DFT results

Q: What does BEEF-vdW on rev-vdW-DF2 geometries give for an ordered monolayer of the sulfonic acid C12H26O3S (R-SO3H → RSO3* + ½ H2, R = dodecyl) on clean Al(111) (4.15 molecules per nm², 2 per cell) (remark: this kind of calculation missed its lab check; such changes were mostly too negative; a thicker slab binds a little more weakly)?
A: The work function change upon coating is -0.98 eV.

Q: What does optB88-vdW on rev-vdW-DF2 geometries give for an ordered monolayer of the alkyne C20H38 (R-C≡CH → RCC* + ½ H2, R = octadecyl) on bare Ni(111) (4.81 molecules per nm², 1 per cell) (remark: this kind of calculation missed its lab check; such changes were mostly too negative; noisy by about 0.05 eV)?
A: The work function change upon coating is -1.47 eV.

Q: What does rev-vdW-DF2 give for an ordered monolayer of the thiol C10H5F17S (R-SH → RS* + H*, R = 1H,1H,2H,2H-perfluorodecyl, H* on a surface anion) on bare AlN(10-10) (3.24 molecules per nm², 1 per cell) (remark: this kind of calculation missed its lab check; such changes were mostly too negative)?
A: The work function shift relative to the uncoated surface, from the vacuum potential step in the absence of band bending is 0.64 eV.

Task: estimate the BEEF-vdW on rev-vdW-DF2 geometries result for an ordered monolayer of the carboxylic acid C19H38O2 (R-COOH → RCOO* + ½ H2, R = octadecyl) on bare Cu(110) (4.46 molecules per nm², 2 per cell) (remark: this kind of calculation missed its lab check; such changes were mostly too negative; a thicker slab binds a little more weakly).
Answer: work function change upon coating -0.16 eV

Q: What does rev-vdW-DF2 give for an ordered monolayer of the carboxylic acid C7H6O2 (R-COOH → RCOO* + ½ H2, R = phenyl) on clean W(110) (4.04 molecules per nm², 2 per cell) (remark: this kind of calculation missed its lab check; such changes were mostly too negative; a carboxylate has bent over, and binds through its carbon too; a ring has leant over, and binds through its carbons)?
A: The work function change upon coating is -1.57 eV.

Q: What does rev-vdW-DF2 give for an ordered monolayer of the phosphonic acid C10H6F17O3P (R-PO(OH)2 → RPO3H* + H*, R = 1H,1H,2H,2H-perfluorodecyl, H* on a surface anion) on clean hexagonal La₂O₃(0001) (2.49 molecules per nm², 1 per cell) (remark: this kind of calculation missed its lab check; such changes were mostly too negative; protons moved, so the layer isn't quite the equation's product; includes a rearrangement of the surface)?
A: The work function shift relative to the uncoated surface, from the vacuum potential step in the absence of band bending is -0.31 eV.

Task: estimate the BEEF-vdW on rev-vdW-DF2 geometries result for an ordered monolayer of the thiol C8H18S (R-SH → RS* + ½ H2, R = octyl) on bare CoSi2(111), ending in a Si-Co-Si trilayer (5.47 molecules per nm², 2 per cell) (remark: this kind of calculation missed its lab check; such changes were mostly too negative).
Answer: work function change upon coating -2.33 eV

Task: estimate the rev-vdW-DF2 result for an ordered monolayer of the thiol C18H38S (R-SH → RS* + H*, R = octadecyl, H* on a surface anion) on bare tetragonal SrTiO3(001), SrO-ended (3.3 molecules per nm², 1 per cell) (remark: this kind of calculation missed its lab check; such changes were mostly too negative).
Answer: work function shift relative to the uncoated surface, from the vacuum potential step in the absence of band bending 2.40 eV

Task: estimate the BEEF-vdW on rev-vdW-DF2 geometries result for an ordered monolayer of the sulfonic acid C10H5F17O3S (R-SO3H → RSO3* + ½ H2, R = 1H,1H,2H,2H-perfluorodecyl) on bare Ag(111) (3.47 molecules per nm², 1 per cell) (remark: this kind of calculation missed its lab check; such changes were mostly too negative).
Answer: work function change upon coating 1.20 eV

Q: What does r2SCAN+rVV10 on rev-vdW-DF2 geometries give for an ordered monolayer of the thiol C6H6S (R-SH → RS* + ½ H2, R = phenyl) on bare WC(0001), ending in W (3.42 molecules per nm², 1 per cell) (remark: this kind of calculation missed its lab check; such changes were mostly too negative; a ring has leant over, and binds through its carbons)?
A: The work function change upon coating is -2.20 eV.

Q: What does rev-vdW-DF2 give for an ordered monolayer of the phosphonic acid C12H11O3P (R-PO(OH)2 → RPO3H* + H*, R = biphenyl-4-yl, H* on a surface anion) on bare rutile TiO2(110) (3.49 molecules per nm², 2 per cell) (remark: this kind of calculation missed its lab check; sensitive to the slab's thickness; such changes were mostly too negative; protons moved, so the layer isn't quite the equation's product)?
A: The work function shift relative to the uncoated surface, from the vacuum potential step in the absence of band bending is -1.79 eV.

Task: estimate the BEEF-vdW on rev-vdW-DF2 geometries result for an ordered monolayer of the phosphonic acid C11H25O4P (R-PO(OH)2 → RPO3H* + H*, R = 11-hydroxyundecyl, H* on a surface anion) on bare monoclinic ZrO2(-111) (2.25 molecules per nm², 1 per cell) (remark: this kind of calculation missed its lab check; such changes were mostly too negative; protons moved, so the layer isn't quite the equation's product).
Answer: work function shift relative to the uncoated surface, from the vacuum potential step in the absence of band bending -0.30 eV

Q: What does optB88-vdW on rev-vdW-DF2 geometries give for an ordered monolayer of the amine C10H6F17N (R-NH2 → RNH2*, R = 1H,1H,2H,2H-perfluorodecyl) on clean Ru(0001) (3.17 molecules per nm², 2 per cell) (remark: this kind of calculation missed its lab check; such changes were mostly too negative; noisy by about 0.05 eV)?
A: The work function change upon coating is -1.42 eV.

Task: estimate the BEEF-vdW on rev-vdW-DF2 geometries result for an ordered monolayer of the thiol C12H26S (R-SH → RS* + H*, R = dodecyl, H* on a surface anion) on pristine α-Al₂O₃(1-102) (4.11 molecules per nm², 1 per cell) (remark: this kind of calculation missed its lab check; such changes were mostly too negative).
Answer: work function shift relative to the uncoated surface, from the vacuum potential step in the absence of band bending 0.33 eV

Task: estimate the r2SCAN+rVV10 on rev-vdW-DF2 geometries result for an ordered monolayer of the silanetriol C12H25F3O3Si (O-H* + R-Si(OH)3 → O-Si(OH)2R* + H2O, R = 12,12,12-trifluorododecyl) on fully OH-capped 4H-SiC(0001) surface, one OH per topmost Si (4.88 molecules per nm², 2 per cell) (remark: this kind of calculation missed its lab check; on the hexagonally stacked one of this polytype's two terraces; such changes were mostly too negative; the silanes aren't cross-linked; the uncoated slab has two close forms, which differ in work function).
Answer: work function shift relative to the uncoated surface, from the vacuum potential step in the absence of band bending 2.71 eV

Task: estimate the rev-vdW-DF2 result for an ordered monolayer of the thiol C6H6S (R-SH → RS* + H*, R = phenyl, H* on a surface anion) on bare GaN(10-10) (2.43 molecules per nm², 2 per cell) (remark: this kind of calculation missed its lab check; such changes were mostly too negative).
Answer: work function shift relative to the uncoated surface, from the vacuum potential step in the absence of band bending -0.68 eV

Q: What does optB88-vdW on rev-vdW-DF2 geometries give for an ordered monolayer of the phosphonic acid C11H26NO3P (R-PO(OH)2 → RPO3H* + ½ H2, R = 11-aminoundecyl) on clean Ta(110) (5.21 molecules per nm², 2 per cell) (remark: this kind of calculation missed its lab check; such changes were mostly too negative; noisy by about 0.05 eV)?
A: The work function change upon coating is -3.04 eV.

Q: What does optB88-vdW on rev-vdW-DF2 geometries give for an ordered monolayer of the silanetriol C11H24O3Si (O-H* + R-Si(OH)3 → O-Si(OH)2R* + H2O, R = undec-10-enyl) on β-Si₃N₄(0001) terminated with 6.0 OH nm⁻² and 6.0 NH nm⁻² (2 molecules per nm², 1 per cell) (remark: this kind of calculation missed its lab check; such changes were mostly too negative; the silanes aren't cross-linked)?
A: The work function shift relative to the uncoated surface, from the vacuum potential step in the absence of band bending is -0.35 eV.

Q: What does optB88-vdW on rev-vdW-DF2 geometries give for an ordered monolayer of the carboxylic acid C11H5F17O2 (R-COOH → RCOO* + H*, R = 1H,1H,2H,2H-perfluorodecyl, H* on a surface anion) on bare MgO(100) (2.84 molecules per nm², 1 per cell) (remark: this kind of calculation missed its lab check; such changes were mostly too negative)?
A: The work function shift relative to the uncoated surface, from the vacuum potential step in the absence of band bending is 2.11 eV.

Q: What does optB88-vdW on rev-vdW-DF2 geometries give for an ordered monolayer of the thiol C7H8S (R-SH → RS* + ½ H2, R = benzyl) on bare Pt(111) (5 molecules per nm², 2 per cell) (remark: this kind of calculation missed its lab check; such changes were mostly too negative; noisy by about 0.05 eV)?
A: The work function change upon coating is -2.23 eV.

Task: estimate the BEEF-vdW on rev-vdW-DF2 geometries result for an ordered monolayer of the sulfonic acid C6H6O3S (R-SO3H → RSO3* + ½ H2, R = phenyl) on clean Rh(111) (4.6 molecules per nm², 2 per cell) (remark: this kind of calculation missed its lab check; such changes were mostly too negative).
Answer: work function change upon coating -2.56 eV

Q: What does rev-vdW-DF2 give for an ordered monolayer of the carboxylic acid C8H8O2 (R-COOH → RCOO* + ½ H2, R = benzyl) on bare RuAl(110) surface (3.19 molecules per nm², 2 per cell) (remark: this kind of calculation missed its lab check; r2SCAN+rVV10's magnetism here may be an artefact; such changes were mostly too negative; a ring has leant over, and binds through its carbons)?
A: The work function change upon coating is -1.24 eV.

Q: What does BEEF-vdW on rev-vdW-DF2 geometries give for an ordered monolayer of the amine C12H27N (R-NH2 → RNH2*, R = dodecyl) on clean Nb(110) (3.72 molecules per nm², 2 per cell) (remark: this kind of calculation missed its lab check; such changes were mostly too negative)?
A: The work function change upon coating is -2.31 eV.

Q: What does rev-vdW-DF2 give for an ordered monolayer of the phosphonic acid C18H39O3P (R-PO(OH)2 → RPO3H* + ½ H2, R = octadecyl) on bare Co(0001) (3.81 molecules per nm², 1 per cell) (remark: this kind of calculation missed its lab check; such changes were mostly too negative)?
A: The work function change upon coating is -1.50 eV.